Simulation summary

According to EAM (force field), the Ti-W-Ni-Al compound TiWNiAl5 (space group P2) (+1.5% strain applied along the [010] axis) (remark: doubtful: it relaxed to a cell whose proportions differ from the given one's by over 8%) has an energy relative to the unstrained cell of 1.065 meV/atom and a uniaxial stress, positive in tension of 1.369 GPa. At the SevenNet-l3i5 (machine-learned potential) level, the hafnium zirconium tin nitride Hf4ZrSnN8 (space group Amm2) (+1.2% strain applied along the [010] axis) shows an energy relative to the unstrained cell of 2.337 meV/atom and a uniaxial stress, positive in tension of 5.077 GPa.